{"formula": "SrCdFeGaO5", "sg": "P212121", "xc": "r2SCAN+U", "density ρ [g/cc]": 5.86, "energy relative to competing phases [meV/atom]": 37}
{"formula": "chalcopyrite ZnSiAs₂(110) surface", "case": "sites: 1", "xc": "RPA, on RPBE's structures", "CO adsorption energy (RPA) [eV]": -0.08}
{"formula": "titanium niobium carbide (Ti₂Nb₂C₃)", "sg": "C2/m, monoclinic", "xc": "DFT-r2SCAN", "shear modulus μ [GPa]": 135, "Young's modulus E [GPa]": 336}
{"formula": "Cs7AsTe2", "sg": "P2/m", "xc": "r2SCAN+rVV10", "shear modulus μ [GPa]": 5, "Young's modulus E [GPa]": 13}
{"formula": "ScInTiO5", "sg": "Pnma", "xc": "DFT-HSE06", "calculated energy band gap [eV]": 4.55}
{"formula": "CuAlGe₂P₄", "sg": "Pc, monoclinic", "xc": "DFT-r2SCAN", "magnetic moment [μ_B/atom]": 0.00}
{"formula": "beryllium rhodium oxide (BeRh₂O₄)", "sg": "Pnma, orthorhombic", "xc": "HSE06 (on a learned potential's structures, which DFT didn't relax again where its forces were small, with any size correction from that potential's own relaxations, and in HSE06's lattice)", "HSE06 diffusion barrier for interstitial copper along the most favourable path [eV]": 0.09}
{"formula": "gallium aluminum antimonide (GaAl₆Sb₇)", "sg": "I4̄m2, tetragonal", "xc": "DFT-HSE06", "calculated energy band gap [eV]": 1.59}
{"formula": "ZnAlPSe", "sg": "Pmn21", "xc": "DFT-r2SCAN", "density ρ [g/cc]": 3.90, "energy relative to competing phases [meV/atom]": 13, "cohesive energy [eV/atom]": 3.53}
{"formula": "terbium nickel phosphide (TbNiP)", "sg": "P6₃/mmc, hexagonal", "case": "(101̄3) surface, nonmagnetic calculation", "xc": "DFT-r2SCAN", "E_surf [J/m²]": 1.62}
{"formula": "titanium nitride (Ti₅N₆)", "sg": "Cmc2₁, orthorhombic", "xc": "DFT-r2SCAN", "E_form [eV/atom]": -1.70}
{"formula": "cadmium zinc antimonide (CdZnSb₂)", "sg": "P2₁2₁2₁, orthorhombic", "xc": "r2SCAN+rVV10", "incompressibility [GPa]": 52}